{"compound": "ordered Cd0.25Zn0.75S", "space_group": "P3m1", "system": "neutral vacant S site (VS) (site 1 of 4), 32 atoms per supercell, pure elements as reference", "method": "PBEsol", "E_f [eV]": 3.78}
{"compound": "hexagonal Ge2Bi2Te5", "space_group": "P-3m1", "system": "neutral native Ge interstitial (Ge_i), 36 atoms per supercell, pure elements as reference", "method": "r²SCAN+rVV10", "E_f [eV]": 2.11}